Formula; Symmetry; System; Theory; MLIP-predicted per-axis RMS thermal displacement of H atoms at 298 K [angstrom]
MgWH4; I41/amd; element: H; PET-MAD, harmonic, on a structure that the potential relaxed and DFT didn't; 0.130
LiVH4; P4/mmm; element: H; PET-OMat, harmonic, on a structure that the potential relaxed and DFT didn't; 0.145